Simulation summary

With rev-vdW-DF2, we obtain for the surface reaction IrCl(CO)₃* + O* ⟶ IrCl(CO)₂* + CO₂* on the Ir(111) slab (remark: the saddle is only one stage's, and another may be higher; DFT didn't follow the whole path) a Ir-C distance in the transition state (breaking bond) of 2.56 Å, a C-O distance in the transition state (forming bond) of 1.89 Å, a magnitude of the transition state's imaginary frequency (rigid slab) of 397 cm-1, a net Bader charge on the adsorbate in the transition state of -0.98 e and a zero-point correction to the forward barrier of -0.02 eV.
With rev-vdW-DF2, we obtain for the reaction Ir(EtCp)(cod)* → Ir(cod)* + (EtCp)* on Al/Ir-terminated IrAl(110) (cod: 1,5-cyclooctadiene) (remark: the saddle is mainly another motion than the bond's breaking) a Ir-C distance in the transition state (breaking bond) of 2.29 Å, a magnitude of the transition state's imaginary frequency (rigid slab) of 62 cm-1, a net Bader charge on the adsorbate in the transition state of -0.01 e and a zero-point correction to the forward barrier of -0.04 eV.
With rev-vdW-DF2, we obtain for the reaction Ir(CH2CHCH2)(CO)2* → Ir(CH2CHCH2)(CO)* + CO* on Si-terminated IrSi(011) (axes b < a < c) (remark: the barrier may be too low, as DFT didn't follow the whole path) a Ir-C distance in the transition state (breaking bond) of 2.55 Å, a magnitude of the transition state's imaginary frequency (rigid slab) of 98 cm-1, a net Bader charge on the adsorbate in the transition state of -0.85 e and a zero-point correction to the forward barrier of -0.01 eV.